Simulation summary

## rearranged amorphous InGaZnO4 with OH, then modified by adding 6.9 HF per nm², recoil ejection of GaF2 from the surface, 11.92 eV center-of-mass recoil of GaF2 along the outward normal, with its Ga atom 1.08 Å below the highest atom and 2 Ga-O bonds to the substrate, cell area 1.16 nm², T = 0 K, one trajectory
r2SCAN molecular dynamics results
remark: a learned potential made the glass
greatest force pulling the GaF2 back: 5.28 eV/Å
rise of the GaF2 at the greatest force: 1.02 Å
angle of its flight from the normal (as the GaF2 comes clear): 16 degrees
kinetic energy of its lateral motion (as the GaF2 comes clear): 0.07 eV
kinetic energy of its rotation and vibration (as the GaF2 comes clear): 0.05 eV
kinetic energy of the slab (as the GaF2 comes clear): 1.71 eV